| Compound | Space group | Method | Remark | Mean electron mass [electron masses] |
|---|---|---|---|---|
| Ba2SiSeS4 | Cm | DFT-r2SCAN | doubtful | 0.71 |